Computed values

With DD-r2SCANH with spin-orbit coupling, we obtain for La2Bi4O9 (C2, no. 5) an excess of the least direct gap over the band gap by DD-r2SCANH of 0.10 eV.
Calculations on Cu2SiTe2Se (Cmc21, no. 36) with perturbation theory (r2SCAN) yield an electronic permittivity, as AMSET was given it of 12.6.
With r2SCAN meta-GGA, we obtain for a (110) slab of WB2 (tungsten diboride) (Pmmn, no. 59) a surface energy of 2.76 J/m².
With r2SCAN meta-GGA, we obtain for La9Cu4Pd5O18 (P4/mmm, no. 123) a least plasma energy over polarisations of 2.53 eV, a ratio of the second-greatest to the greatest of the three principal plasma energies of 1, a share of sunlight that a flat surface absorbs of 59 %, a transmittance of daylight through a film 10 nm thick of 69 %, a plasmonic quality −ε1/ε2 at 633 nm of 0.00 and a reflectance at 633 nm of 15 %.